DFT results

Compound, Space group, Functional, Remark, Result
CoHfF6, P-1, r²SCAN+U, -, crystallographic density D_x 4.96 g cm⁻³; signed distance to the hull of all other phases (positive above) 15 meV atom⁻¹
Mn2O3(OH), P21, r²SCAN+U, -, volume 8.7 Å³/atom
AuAsTe, Pca2_1, optB88-vdW, -, crystallographic density D_x 8.33 g cm⁻³
WSI, F-43m, r²SCAN+rVV10, -, total magnetic moment per atom 0.00 μ_B/atom
α-LiGaO2, R-3m, G0W0@r²SCAN, -, offset of the lowest direct bandgap above the fundamental bandgap in one-shot GW before excitonic corrections 0.22 eV
NaNi2O4, P2_1/m, r²SCAN+U, the magnetic order is undecided, total magnetic moment per atom 0.14 μ_B/atom
AgVF6, P312, r²SCAN+U, -, total magnetic moment per atom 0.00 μ_B/atom
Fe2SeS3, Pm, HSE06, -, calculated energy gap 1.90 eV